{"formula": "ZrSnS₂Se₂", "sg": "P2/m", "case": "atomically thin sheet, 1 layer", "xc": "PBE+rVV10L", "remark": "doubtful", "electron work function [eV]": 6.2}
{"formula": "Fe₂AsI", "sg": "P6̄m2", "xc": "DFT (PBEsol)", "longitudinal wave velocity of the polycrystalline aggregate [km s⁻¹]": 3.224, "polycrystalline shear wave velocity [km s⁻¹]": 1.545, "Debye temperature derived from elastic moduli [K]": 197.7}
{"formula": "BiSbS₃", "sg": "R3m", "case": "atomically thin sheet, 2 layers", "xc": "DFT-LDA", "remark": "doubtful", "electron affinity χ [eV]": 5.5}
{"formula": "α-SrSi₂(001) slab", "case": "4.9 Å film", "xc": "revTPSS", "remark": "doubtful: it includes the strain energy of another functional's geometry", "surface energy σ [J m⁻²]": 0.9}
{"formula": "CuPt-ordered Ga₂AsSb", "sg": "R3m", "xc": "optB88-vdW", "remark": "doubtful", "DOS within ~0.2 eV of E_F [states/eV per atom]": 0.030}
{"formula": "B1 MgO(110) slab", "case": "7.5 Å film", "xc": "DFT-LDA", "computed minimum vertical band gap [eV]": 1.873, "expt.": "bulk MgO (Fm-3m): band gap 7.67 eV (ground-state structure, not zinc-blende; at Γ)"}
{"formula": "Rb2PdTe2", "sg": "Immm", "case": "(100) surface, 4.0 Å film", "xc": "DFT-LDA", "average nearest-neighbor distance ⟨d_NN⟩ [Å]": 2.815, "film thickness (nucleus to nucleus) [Å]": 2.767, "separation of the closest pair of atoms [Å]": 2.505}
{"formula": "Al₃GaN₄", "sg": "Pm3̄m", "case": "point defect Nᵢ (q = 0), 32-atom cell", "xc": "DFT-LDA", "total spin moment per cell [Bohr magnetons]": 1, "largest on-site spin moment [Bohr magnetons]": 0.254}
{"formula": "beta-LiPb", "sg": "Pm-3m", "xc": "r2SCAN meta-GGA", "DOS within ~0.4 eV of E_F [states/eV per atom]": 0.326}
{"formula": "MgZn₂S₂Se", "sg": "P3m1", "xc": "DFT (PBE)", "harmonic average of the effective mass of holes over crystal directions [m₀]": 0.491, "Hill-averaged shear modulus G_H [GPa]": 25.05, "isotropic Young's modulus in the Voigt–Reuss–Hill (VRH) scheme [GPa]": 65.92, "elastic tensor component C11 [GPa]": 98.72, "elastic tensor component C12 [GPa]": 41.05}
{"formula": "PbHgTe2", "sg": "R3m", "case": "sheet, 2 layers", "xc": "HSE06@PBE", "remark": "doubtful", "electron affinity χ [eV]": 4.5}
{"formula": "MnAu₂", "sg": "I4/mmm", "xc": "DFT-LDA", "computed VBM–CBM gap [eV]": 0.0}